aqueous cleavage of the Si-Si bond of Si(OH)-Si at a corner of a ten-atom cage cut from silicon and capped with H, as on a (111) face (a cluster model of silicon) by acid hydrolysis with H3O⁺, 3 additional explicit water molecules, 1 M etchant, direct pathway without adduct formation | ωB97M-V/SMD//B3LYP-D4 (remark: this method missed its lab check; probably too high, as the hydronium must stay beside the bond) | electronic energy of the reactant complex relative to the separated reactants: -37.0 kJ/mol | electronic energy of the transition state relative to the separated reactants (Si-O forms, Si-Si breaks and 3 H transfers): 85.9 kJ/mol | electronic energy of the product complex relative to the separated reactants: -88.0 kJ/mol
the aqueous cleavage of the Ge-Ge bond of GeH2(GeH3)-GeH3 (a cluster model of germanium) by HF, 6 further explicit waters, etchant at 1 mol/L, direct path with no adduct | ωB97M-V/SMD//B3LYP-D4 (remark: this method missed its lab check) | electronic energy of the reactant complex relative to the separated reactants: -35.0 kJ/mol | electronic energy of the transition state relative to the separated reactants (Ge-F forms, Ge-Ge breaks and H transfer): 110.4 kJ/mol | electronic energy of the product complex relative to the separated reactants: -15.8 kJ/mol
Ge(OH)3-GeH3 germanium cluster model with its Ge-Ge bond oxidized by peroxyacetic acid and HF in aqueous solution, +3 explicit H2O, [preassociated etchant] = 1 M, stepwise oxidation | ωB97M-V/SMD//B3LYP-D4 (remark: this method missed its lab check) | electronic energy of the reactant complex relative to the separated reactants: -47.2 kJ/mol | electronic energy of the first transition state relative to the separated reactants (Ge-F forms): -14.8 kJ/mol | electronic energy of the first intermediate relative to the separated reactants (adduct): -61.1 kJ/mol | electronic energy of the second transition state relative to the separated reactants (3 H transfers): 6.6 kJ/mol | electronic energy of the second intermediate relative to the separated reactants (adduct): -10.4 kJ/mol | electronic energy of the third transition state relative to the separated reactants (Ge-O forms): 1.7 kJ/mol
aqueous-phase oxidation of the Si-H bond of an edge Si(OH)-H unit of a Si₁₀ cage cut from crystalline silicon and terminated with H, as on Si(100), by HF-containing H2O2, +3 explicit H2O, [preassociated etchant] = 1 M, stepwise oxidation | ωB97M-V/SMD//B3LYP-D4 (remark: this method missed its lab check) | electronic energy of the reactant complex relative to the separated reactants: -36.9 kJ/mol | electronic energy of the first transition state relative to the separated reactants (Si-O forms and 2 H transfers): 15.9 kJ/mol | electronic energy of the intermediate relative to the separated reactants (adduct): 15.2 kJ/mol | electronic energy of the second transition state relative to the separated reactants (H-O forms, Si-H breaks, O-O breaks and 2 H transfers): 58.7 kJ/mol | electronic energy of the product complex relative to the separated reactants: -477.5 kJ/mol
aqueous-phase scission of the aluminum–arsenic bond in AlCl2(H2O)-AsH2 (a molecular model for AlAs) by HBr, direct reaction with 1 M pre-associated etchant without forming an adduct, 3 extra explicit solvent waters | ωB97M-V/SMD//B3LYP-D4 (remark: this method missed its lab check; includes the metal's uptake of water; the metal may hold too few waters) | electronic energy of the reactant complex relative to the separated reactants: -50.6 kJ/mol | electronic energy of the first transition state relative to the separated reactants (H transfer): -19.2 kJ/mol | electronic energy of the intermediate relative to the separated reactants (with the bond whole and no new group other than water on the metal): -137.4 kJ/mol | electronic energy of the second transition state relative to the separated reactants (Al-Br forms and Al-As breaks): -93.8 kJ/mol | electronic energy of the product complex relative to the separated reactants: -131.4 kJ/mol
the aqueous oxidation of the Si-Ge bond of Si(OH)-Ge at a corner of a ten-atom cage cut from silicon and capped with H, as on a (111) face, with Si elsewhere (a cluster model of SiGe) by HO2⁻, 3 further explicit waters, etchant at 1 mol/L, multistep oxidation | ωB97M-V/SMD//B3LYP-D4 (remark: this method missed its lab check) | electronic energy of the reactant complex relative to the separated reactants: -76.0 kJ/mol | electronic energy of the first transition state relative to the separated reactants (Si-O forms): -42.9 kJ/mol | electronic energy of the intermediate relative to the separated reactants (adduct): -72.3 kJ/mol | electronic energy of the second transition state relative to the separated reactants (Ge-O forms, Si-Ge breaks and O-O breaks): -45.7 kJ/mol | electronic energy of the product complex relative to the separated reactants: -501.7 kJ/mol
Ga-O bond breaking by acid hydrolysis (H3O⁺, aqueous) in the Ga(OH)F(H2O)-OGa(OH)2(H2O) cluster model of Ga2O3, extra explicit H2O: 3, etchant: 1 mol/L, reaction type: hydrolysis | ωB97M-V/SMD//B3LYP-D4 (remark: this method missed its lab check; includes the metal's uptake of water; the metal may hold too few waters; forms with a further bridge, which can be much lower, were left out) | electronic energy of the reactant complex relative to the separated reactants: -128.2 kJ/mol | electronic energy of the transition state relative to the separated reactants (Ga-O breaks): -76.7 kJ/mol | electronic energy of the product complex relative to the separated reactants: -105.8 kJ/mol
splitting of SiF3–CH3 (a cluster mimicking low-k organosilica) at the Si–C bond by F⁻ in water, extra explicit waters: 6, etchant: 1 M, mechanism: associative | ωB97M-V/SMD//B3LYP-D4 (remark: this method missed its lab check) | electronic energy of the reactant complex relative to the separated reactants: -22.8 kJ/mol | electronic energy of the first intermediate relative to the separated reactants (adduct): -64.1 kJ/mol | electronic energy of the second intermediate relative to the separated reactants (adduct): -53.7 kJ/mol | electronic energy of the third transition state relative to the separated reactants (Si-C breaks and H transfer): 59.1 kJ/mol | electronic energy of the product complex relative to the separated reactants: -157.1 kJ/mol
OH⁻ attack on a GeH2(SiH3)-SiH3 cluster representing SiGe with Ge–Si bond rupture in aqueous medium, 2 additional explicit water molecules, 1 M etchant, direct pathway without adduct formation | ωB97M-V/SMD//B3LYP-D4 (remark: this method missed its lab check) | electronic energy of the reactant complex relative to the separated reactants: -19.2 kJ/mol | electronic energy of the first transition state relative to the separated reactants (Ge-O forms and Ge-Si breaks): 51.5 kJ/mol | electronic energy of the intermediate relative to the separated reactants (with the bond broken and a new group on the center): 40.2 kJ/mol | electronic energy of the second transition state relative to the separated reactants (H transfer): 72.1 kJ/mol | electronic energy of the product complex relative to the separated reactants: -18.0 kJ/mol
aqueous cleavage of the Si-Si bond of Si(OH)3-SiH2PH2 (a cluster model of phosphorus-doped silicon) by water, associative pathway in pure water, 3 extra explicit H2O | ωB97M-V/SMD//B3LYP-D4 (remark: this method missed its lab check) | electronic energy of the reactant complex relative to the separated reactants: -38.7 kJ/mol | electronic energy of the first transition state relative to the separated reactants (Si-O forms): -0.2 kJ/mol | electronic energy of the first intermediate relative to the separated reactants (adduct): -1.7 kJ/mol | electronic energy of the second transition state relative to the separated reactants (Si-Si breaks and H transfer): 37.9 kJ/mol | electronic energy of the second intermediate relative to the separated reactants (with the bond broken and a new group on the center): 15.4 kJ/mol | electronic energy of the third transition state relative to the separated reactants (2 H transfers): 21.8 kJ/mol
NH3-assisted hydrolysis of the Si–N bond in the silicon nitride cluster model Si(NH2)2F-N(SiH3)2 in aqueous solution, extra explicit waters: 3, etchant: 1 M, mechanism: associative | ωB97M-V/SMD//B3LYP-D4 (remark: this method missed its lab check) | electronic energy of the reactant complex relative to the separated reactants: -35.2 kJ/mol | electronic energy of the first transition state relative to the separated reactants (Si-O forms): -26.0 kJ/mol | electronic energy of the first intermediate relative to the separated reactants (adduct): -43.5 kJ/mol | electronic energy of the second transition state relative to the separated reactants (H transfer): -40.4 kJ/mol | electronic energy of the second intermediate relative to the separated reactants (adduct): -64.6 kJ/mol | electronic energy of the third transition state relative to the separated reactants (H transfer): -47.1 kJ/mol
the aqueous cleavage of the Si-O bond of SiF3-OSn(OH)3 (a cluster model of a silicate of Sn) by OH⁻, 3 further explicit waters, etchant at 1 mol/L, associative path | ωB97M-V/SMD//B3LYP-D4 (remark: this method missed its lab check; includes the metal's uptake of water; the metal may hold too few waters; forms with a further bridge, which can be much lower, were left out) | electronic energy of the reactant complex relative to the separated reactants: -194.9 kJ/mol | electronic energy of the first transition state relative to the separated reactants (Si-O forms and H transfer): -172.5 kJ/mol | electronic energy of the first intermediate relative to the separated reactants (adduct): -205.1 kJ/mol | electronic energy of the second transition state relative to the separated reactants (2 H transfers): -164.7 kJ/mol | electronic energy of the second intermediate relative to the separated reactants (adduct): -199.4 kJ/mol | electronic energy of the third transition state relative to the separated reactants (Si-O forms): -175.9 kJ/mol
Ge–Ge bond cleavage in GeH(GeH3)(OH)-GeH3 (Ge cluster model) by H2O, assisted by H3PO4, in aqueous solution, 3 additional explicit water molecules, 1 M etchant, direct pathway without adduct formation | ωB97M-V/SMD//B3LYP-D4 (remark: this method missed its lab check) | electronic energy of the reactant complex relative to the separated reactants: -42.8 kJ/mol | electronic energy of the first transition state relative to the separated reactants (Ge-O forms, Ge-Ge breaks and H transfer): 95.1 kJ/mol | electronic energy of the intermediate relative to the separated reactants (with the bond broken and a new group on the center): 83.9 kJ/mol | electronic energy of the second transition state relative to the separated reactants (H transfer): 86.5 kJ/mol | electronic energy of the product complex relative to the separated reactants: -33.2 kJ/mol
the aqueous cleavage of the Sc-O bond of Sc(OH)2(H2O)-OSi(OH)3 (a cluster model of a silicate of Sc) by HF2⁻, 3 further explicit waters, etchant at 1 mol/L, a path on which the metal first binds the new group | ωB97M-V/SMD//B3LYP-D4 (remark: this method missed its lab check; includes the metal's uptake of water; the metal may hold too few waters; forms with a further bridge, which can be much lower, were left out) | electronic energy of the reactant complex relative to the separated reactants: -157.4 kJ/mol | electronic energy of the first transition state relative to the separated reactants (Sc-F forms): -150.4 kJ/mol | electronic energy of the first intermediate relative to the separated reactants (with the bond whole and a new group other than water on the metal): -188.1 kJ/mol | electronic energy of the second transition state relative to the separated reactants (Sc-F forms): -149.4 kJ/mol | electronic energy of the second intermediate relative to the separated reactants (with the bond whole and a new group other than water on the metal): -208.5 kJ/mol | electronic energy of the third transition state relative to the separated reactants (2 H transfers): -161.0 kJ/mol
hydrolysis of the Si–O bond in the SiO2 cluster model Si(OH)3-OSi(OH)2F by H2O in aqueous solution, associative pathway in pure water, 3 extra explicit H2O | ωB97M-V/SMD//B3LYP-D4 (remark: this method missed its lab check) | electronic energy of the reactant complex relative to the separated reactants: -66.1 kJ/mol | electronic energy of the first transition state relative to the separated reactants (Si-O forms): -24.8 kJ/mol | electronic energy of the first intermediate relative to the separated reactants (adduct): -27.0 kJ/mol | electronic energy of the second transition state relative to the separated reactants (H transfer): 6.5 kJ/mol | electronic energy of the second intermediate relative to the separated reactants (adduct): 5.3 kJ/mol | electronic energy of the third transition state relative to the separated reactants (Si-O breaks and H transfer): 9.9 kJ/mol
the aqueous cleavage of the Ta-O bond of TaO(OH)2-OTaO(OH)2 (a cluster model of Ta2O5) by water, 6 further explicit waters, in pure water, hydrolysis | ωB97M-V/SMD//B3LYP-D4 (remark: this method missed its lab check; includes the metal's uptake of water; the metal may hold too few waters; forms with a further bridge, which can be much lower, were left out) | electronic energy of the reactant complex relative to the separated reactants: -177.1 kJ/mol | electronic energy of the transition state relative to the separated reactants (Ta-O breaks): -108.5 kJ/mol | electronic energy of the product complex relative to the separated reactants: -144.6 kJ/mol